- Fm-3m Al(111) on P4/mmm Ca3BN3(110): r2SCAN+rVV10 shortest interatomic distance across the interface 1.91 angstrom, interface dipole barrier 2.40 eV